At the WC level, TlVF8 [#38] (uniaxially strained by +2% along [001]) shows a hole mass (harmonic mean over directions) of 1.044 m_e. At the r2SCAN+D3(BJ) level, C14H10Br2 [#14] (at 0.5 GPa) shows a hole mass (harmonic mean over directions) of 4.730 m_e. According to DFT-PBEsol, YCO [#12] has a hole mass (harmonic mean over directions) of 2.293 m_e. At the DFT (r2SCAN) level, Li3SbSSe3 [#160] (remark: doubtful) shows a hole mass (harmonic mean over directions) of 1.740 m_e. At the r2SCAN+D3(BJ) level, C4H10Br2CuN10 [#2] (at 4 GPa) shows a hole mass (harmonic mean over directions) of 2.660 m_e and a largest spin moment on one atom of 0.588 μB. According to GLLB-SC, BeAsP [#33] has a hole mass (harmonic mean over directions) of 0.580 m_e. According to rVV10, fcc Ar ((111) plane strained biaxially by +1.6%, remaining dimensions unchanged) (remark: doubtful) has a hole mass (harmonic mean over directions) of 2.433 m_e. According to TASK, Ca2TeF2 [#164] (remark: doubtful) has a hole mass (harmonic mean over directions) of 0.638 m_e. According to DFT (r2SCAN), cubic KCdF3 [Pm-3m] (on the lattice of RbCdF3) (remark: doubtful) has a hole mass (harmonic mean over directions) of 1.041 m_e. At the WC level, CsKNa2Cd4P4 [#107] (remark: doubtful: the gap is so narrow that the bands may be inverted) shows a hole mass (harmonic mean over directions) of 0.526 m_e. At the LDA+U level, LiLa2FeO6 [#148] (uniaxially strained by -0.75% along [0001]) (remark: not the ground state) shows a hole mass (harmonic mean over directions) of 1.285 m_e, a largest spin moment on one atom of 2.517 μB, an energy relative to the unstrained cell of 0.427 meV/atom and a uniaxial stress, positive in tension of -1.720 GPa. According to TASK, Ga3Al2P2Sb3 [I-4m2] has a hole mass (harmonic mean over directions) of 0.192 m_e. According to r2SCAN+D3(BJ), C5H5NO3S [#14] (at 2 GPa) (remark: doubtful) has a hole mass (harmonic mean over directions) of 7.757 m_e. At the rVV10 level, C2N2S [#64] (fixed C2N2Se cell) shows a hole mass (harmonic mean over directions) of 2.145 m_e. According to DFT-PBEsol, Li4CaBi2 [#166] has a hole mass (harmonic mean over directions) of 0.165 m_e. At the WC level, Mg2ScBiO6 [#146] shows a hole mass (harmonic mean over directions) of 2.175 m_e. According to DFT-PBEsol, InAlSbAs [#25] has a hole mass (harmonic mean over directions) of 0.073 m_e. According to DFT (LDA), Ba3ZnO4 [#38] (remark: doubtful) has a hole mass (harmonic mean over directions) of 2.112 m_e. At the DFT (r2SCAN) level, LiNbO3-type MgTiO3 [R3c] (+2% biaxial strain in the (0001) plane) shows a hole mass (harmonic mean over directions) of 2.314 m_e, an energy relative to the unstrained cell of 9.716 meV/atom and a mean in-plane stress, positive in tension of 7.460 GPa. At the WC level, K2SF2Cl4 [I4/mmm] shows a hole mass (harmonic mean over directions) of 1.826 m_e. At the DFT (r2SCAN) level, α-Zn2V2O7 (at 3 GPa) shows a hole mass (harmonic mean over directions) of 1.924 m_e. According to DFT (r2SCAN), Pb2Sc2O5 [#123] has a hole mass (harmonic mean over directions) of 0.677 m_e. In the lab, ZnO (P63mc) shows a hole mass of 0.59 m_e (wurtzite). At the SCAN+rVV10 level, wurtzite ZnO shows a hole mass (harmonic mean over directions) of 0.545 m_e. At the hybrid DFT (HSE06) level, Mg2ScSbO6 [R3] (remark: doubtful) shows a hole mass (harmonic mean over directions) of 2.111 m_e. At the DFT-PBEsol level, CsBrF2 [#194] (remark: doubtful) shows a hole mass (harmonic mean over directions) of 3.240 m_e. At the r2SCAN+D3(BJ) level, Hg3GeO4 [#1] (remark: doubtful) shows a hole mass (harmonic mean over directions) of 1.149 m_e. According to DFT (r2SCAN), Rb2PbI4 [#12] has a hole mass (harmonic mean over directions) of 1.358 m_e. According to WC, CsRbP2O5 [P1] (remark: doubtful) has a hole mass (harmonic mean over directions) of 6.223 m_e. In the lab, PbSe (halite, Fm-3m) shows a hole mass of 0.34 m_e. According to vdW-DF-C09, PbSe [Cmcm] (remark: doubtful) has a hole mass (harmonic mean over directions) of 0.166 m_e. At the DFT (r2SCAN) level, Pb2Cd3Se3Te2 [R3m] shows a hole mass (harmonic mean over directions) of 0.585 m_e. According to rev-vdW-DF2, CrFCl2 [#71] ((001) plane strained biaxially by +2%, remaining dimensions unchanged) has a hole mass (harmonic mean over directions) of 3.490 m_e, a largest spin moment on one atom of 2.840 μB, an energy relative to the unstrained cell of 7.014 meV/atom and a mean in-plane stress, positive in tension of 3.249 GPa. According to DFT-PBEsol, InAlPAs [#25] (at 6 GPa) has a hole mass (harmonic mean over directions) of 0.217 m_e.